monoclinic CdTl2Pd6Pt3 (C2/m) was studied in MACE-MPA-0 (machine-learned potential), where its bulk modulus K equals 134 GPa.

Within HSE06, trigonal BiMgRaH (P3m1) (remark: without LO-TO splitting) is found to have a highest Γ-point phonon frequency of 1051 cm-1.

Within HISS, La4Se3S3 (Pmc21) is found to have a calculated bandgap of 1.84 eV.

Within Stillinger-Weber (force field), monoclinic Zn6S5Te (Cm) (uniaxial strain ∥ [010]: -1%) (remark: without LO-TO splitting) is found to have a highest Γ-point phonon frequency of 458 cm-1.